At the G0W0 from HSE06 with spin-orbit coupling level, Ga2GeTe (I-42d) shows an E_inv (G0W0, negative for inverted bands) of 1.21 eV and a class margin from G₀W₀ quasiparticle energies of 1.21 eV.

According to r2SCAN meta-GGA, Na5Ca2Al(PO4)4 (Cc) has a theoretical VBM–CBM gap of 5.50 eV.

At the diffusion Monte Carlo on cohesion (with LDA's fixed nodes) level, K2B4O7 (P-1) shows a DMC cohesive energy of 6.07 eV per atom.

According to r2SCAN+DMFT at 600 K with a fixed double counting, paramagnetic, hexagonal GaFe6DyGe5 (#187) (remark: 4f levels left out; 4f moments left out) has a paramagnetic DMFT band gap of 0.0 eV, an instantaneous on-site magnetic moment m_inst (DMFT) of 2.078 Bohr magnetons and a long-lived local magnetic moment (DMFT) of 1.27 Bohr magnetons.